With DFT-r2SCAN, we obtain for BaZrGe₃O₉ (P6̄c2, No. 188) a bulk modulus of 96 GPa.
With DFT-r2SCAN, we obtain for Y₃Zr₃Rh₉Si₂ (P6̄2m, No. 189) a states at the Fermi level per eV per atom of its element (Y 4d) of 0.23, a states at the Fermi level per eV per atom of its element (Zr 4d) of 0.23, a states at the Fermi level per eV per atom of its element (Rh 4d) of 0.21 and a states at the Fermi level per eV per atom of its element (Si 3p) of 0.19.
Calculations on PdGe₄ (Ccce, No. 68) with DFT-r2SCAN yield a unscreened plasma energy of free electrons of 4.34 eV, a least unscreened plasma energy over polarisations of 3.67 eV, a lowest plasmon of 17.32 eV, a plasmonic quality −ε1/ε2 at 633 nm of 0.17, a sunlight absorbed by an opaque piece of 30 % and a daylight through a 10 nm film of 10 %.
With DFT-r2SCAN, we obtain for SrLaZnRuO₆ (Pc, No. 7) a mean electron mass of 16.00 m_e.